Calculated properties

compound  symmetry  system  theory  remark  result  expt.
monoclinic GeSi2N4  Cc, #9  C substitutional on N (C(N)) (site 2 of 4), doped with 6.25% carbon  DFT-PBEsol  -  net spin moment of the cell 1 μB; largest spin moment on one atom 0.224 μB  -
hexagonal close-packed Os  -  -  DFT-PBE  -  lattice constant a 2.754 Å; lattice constant c 4.348 Å  a = 2.734, c = 4.32 Å (hcp)
NbSiC2  P63mc  -  DFT (LDA)  -  density of states within about 0.4 eV of the Fermi level 0.400 states/eV per atom  -
orthorhombic TaNbO4  Pmmm, #47  -  DFT (LDA)  -  density of states within about 0.4 eV of the Fermi level 0.428 states/eV per atom  -
monoclinic Sc2TiSiO7  Cm, #8  (010) face, film thickness 13.2 Å  RPBE  -  electron affinity 2.26 eV  -
rhombohedral In2PSb  R3m, #160  neutral missing P atom (v(P)), 28-atom supercell, referenced to the pure elements  DFT-r2SCAN  -  formation energy 2.38 eV  -
monoclinic CdZnMo2O8  P2, #3  -  DFT (LDA)  -  calculated band gap 2.11 eV  -
monoclinic ZrPtSe2Te2  Pm, #6  2D sheet, 2-layer-thick film  PBE+D3(BJ)  -  mean distance to the nearest neighbour 2.619 Å; height between the outermost atoms 9.444 Å; mean spacing of the layers 5.939 Å  -
Na2MnCl4  Pbam  (010) surface, 6.0 Å film  DFT-PBE  -  largest spin moment on one atom 4.463 μB  -
hexagonal CrNbC2  P-6m2, #187  (11-20) face, film thickness 4.4 Å  DFT-PBE  doubtful  work function 3.96 eV  -
FePS3  -  2D sheet  AM05  -  electron affinity 4.54 eV  -
rhombohedral SnSi7Ge7C  R3m, #160  -  MACE-MPA-0 (machine-learned potential)  -  longitudinal speed of sound in a polycrystal 5.100 km/s; transverse speed of sound in a polycrystal 2.779 km/s; elastic Debye temperature 334.4 K  -
orthorhombic BaSrTiPbO6  Pmm2, #25  -  DFT-r2SCAN  doubtful  hole mass (harmonic mean over directions) 1.243 m_e  -
diamond (C)  -  substitutional Si dopant (Si(C)), substituted fraction x = 1/54  DFT-PBEsol  -  lattice constant a 3.589 Å; mean distance from the doped site to its 4 nearest neighbours 1.726 Å; change in volume per atom 3.024 %  -
orthorhombic In2SeS  Pmn2_1, #31  -  DFT-PBEsol  doubtful: it includes the strain energy of another functional's geometry  formation energy -0.48 eV per atom  -
rhombohedral Y2CdP2Br2  R3m, #160  Se substitutional on Br (Se(Br)) (3-fold site), doped with 25% selenium  DFT-r2SCAN  -  lattice constant a 8.156 Å; lattice constant c 20.92 Å; mean distance from the doped site to its 3 nearest neighbours 2.856 Å; change in volume per atom -2.492 %  -